Crystal & Symmetry & Case & Functional & Remark & Result \\
\hline
HfZrS2Se2 & - & sheet & PBE & doubtful & conduction band minimum below the vacuum level 5.13 eV \\
Cd3Sb2 & Pn-3m & - & PBE+rVV10L & - & calculated band gap 0.00 eV \\
NbCo2Al & P4/mmm & - & SevenNet-l3i5 (machine-learned potential) & without LO-TO splitting & highest optical phonon frequency at Γ 298 cm-1 \\
GeSb2S4 & I-4m2 & at 0.5 GPa & SevenNet-l3i5 (machine-learned potential) & - & volume 23.6 Å^3/atom \\